First-principles data

Calculations on W<sub>4</sub>Zn<sub>3</sub>CdO<sub>16</sub> (P2, No. 3) (+2% biaxial strain parallel to (100), zero out-of-plane strain) with r²SCAN+D3(BJ)-ATM yield a calculated minimum vertical band gap of 3.450 eV.

Calculations on SnMg<sub>4</sub>SiO<sub>8</sub> (P3m1, No. 156) with HSE06 yield a calculated minimum vertical band gap of 4.803 eV.

Experiment gives ZnO (P63mc) a band gap of 3.4 eV (298 K). With LDA, we obtain for ZnO (P6<sub>3</sub>/m, No. 176) a calculated minimum vertical band gap of 0.987 eV.

With RS-DDH, we obtain for AgK<sub>3</sub>Br<sub>3</sub>I (Cm, No. 8) a calculated minimum vertical band gap of 5.540 eV.